First-principles data

crystal	symmetry	case	functional	remark	energy of substitution [eV]
D022 TaAl3	I4/mmm	Li substituting for Ta, 1 in 9	vdW-DF-C09	doubtful: it includes the strain energy of another functional's geometry	1.2